Cr$_2$PbRb$_3$Br$_9$ [Cm] | r2SCAN+U+rVV10 | electron density of states mass 1.2 m_e | effective density of conduction states at 300 K 3.2e+19 per cm³ | distance to the next conduction band of its spin 0.71 eV | distance to the conduction bottom of the other spin 1.97 eV | hole mass 1.3 m_e | hole density of states mass 1.7 m_e
U$_3$RbO$_9$ [Cmmm] | r2SCAN+U | formation energy -3.2 eV/atom
Mo$_3$TlTe$_3$ [P6$_3$/m] | r2SCAN+rVV10 | field gradient Vzz (Mo) -7.02 ×10²¹ V/m² | field gradient's asymmetry (Mo) 0.41 | quadrupole coupling size (Mo) 3.74 MHz | highest NQR line (Mo) 1.09 MHz | field gradient Vzz (Te) -14.5 ×10²¹ V/m² | field gradient's asymmetry (Te) 0.97
Zr$_6$FeCl$_{14}$ [Cmce] | r2SCAN+rVV10 | nearest neighbours (Fe–Zr) 2.38 Å | nearest neighbours (Zr–Cl) 2.53 Å